First-principles data

According to r2SCAN and r2SCAN+rVV10, monoclinic ZnInGaTe₂Se₂ (space group C2) (remark: signs depend on the cell's orientation) has a Pockels coefficient (r12) of 5.17 pm/V, a Pockels coefficient (r61) of 4.84 pm/V, a Pockels coefficient (r43) of -4.36 pm/V, a Pockels coefficient (r32) of -3.16 pm/V, a Pockels coefficient (r22) of 0.87 pm/V and a Pockels coefficient (r41) of -0.12 pm/V.

According to r2SCAN and r2SCAN+rVV10, monoclinic SrAu₂GeSe₂S₂ (space group C2) (remark: signs depend on the cell's orientation) has a Pockels coefficient (r61) of 3.23 pm/V, a Pockels coefficient (r43) of -2.55 pm/V, a Pockels coefficient (r12) of 1.93 pm/V, a Pockels coefficient (r41) of 1.59 pm/V, a Pockels coefficient (r63) of -1.27 pm/V and a Pockels coefficient (r32) of -1.17 pm/V.